Q: What does r2SCAN give for RbKZrO3 (C2/c)?
A: The hole mass (at 9° from [10−1]) is 1.6 m_e and the hole mass (at 4° from [101]) is 6.0 m_e.

Q: What does r²SCAN+rVV10 shifted to the HSE06 gap give for orthorhombic antimony selenide (#62)?
A: The refractive index at 589 nm (along a) is 4.33, the refractive index at 589 nm (along b) is 6.02 and the refractive index at 589 nm (along c) is 5.58.
As measured, Sb2Se3 (Pnma) has a refractive index of 4.05 (at 1550 nm, crystalline state, ellipsometry) and a refractive index of 4.939 (at 800 nm, crystalline state, ellipsometry).

Task: estimate the r2SCAN result for Rb2CmO3 (#12).
Answer: net moment 6 μB per formula unit, magnetisation 0.62 T and spin polarisation at Fermi level 100 %

Q: What does r2SCAN give for U3Pt3Sb4 (#220)?
A: The electrons per atom (filled shells, U 6d) is 2.8, the band centre from the valence band top (filled shells, U 6d) is -2.99 eV, the electrons per atom (filled shells, U 5f) is 2.9, the band centre from the valence band top (filled shells, U 5f) is -0.73 eV, the electrons per atom (filled shells, Pt 5d) is 8.9 and the band centre from the valence band top (filled shells, Pt 5d) is -3.83 eV.

Q: What does r2SCAN give for Ag3Au3Zn10 (P-62m)?
A: The states at Fermi level with spin-orbit coupling is 0.19 per eV per atom.

Q: What does r²SCAN+rVV10 give for CsNiThSe3 (#2)?
A: The mean electron effective mass is 8.10 electron masses.

Q: What does r2SCAN give for Ni5Pt (#38)?
A: The volume is 11.6 Å³ per atom.

Q: What does r²SCAN+rVV10 give for NaIn2NpCl6 (C2/m)?
A: The net magnetic moment is 0.40 μB per atom.

Task: estimate the r2SCAN result for Ca5CuAu2 (#55).
Answer: resistivity times mean free path along worst axis 34.1 ×10⁻¹⁶ Ω m²

Task: estimate the r2SCAN result for rhombohedral lead metaniobate (#160).
Answer: energy above hull 7 meV/atom, cohesive energy 6.24 eV/atom, density 6.55 g/cm³ and formation energy with spin-orbit coupling -2.565 eV/atom
As measured, it has a density of 6.48 g/cm³ (changbaiite).

Q: What does r²SCAN+rVV10 give for CuAuTe (#12)?
A: The interband ε2 (3 eV) is 14 and the interband ε2 (5 eV) is 8.5.

Q: What does r²SCAN + SOC give for ZrP2Se7 (#70)?
A: The valence spin splitting is 0.00 meV, the valence spin splitting coefficient α is 0.00 eV Å, the conduction spin splitting is 0.00 meV and the conduction spin splitting coefficient α is 0.00 eV Å.

Task: estimate the r2SCAN result for Na2Cr3Te2Se4 (#12).
Answer: states at Fermi level with spin-orbit coupling 0.26 per eV per atom

Q: What does r2SCAN give for LuPuO4 (#123)?
A: The volume is 12.2 Å³ per atom.

Task: estimate the r²SCAN+rVV10 result for SbClF10 (#57).
Answer: formation energy -1.60 eV per atom

Q: What does r²SCAN+rVV10 give for RbCdGeP2 (#2)?
A: The formation energy is -0.36 eV per atom.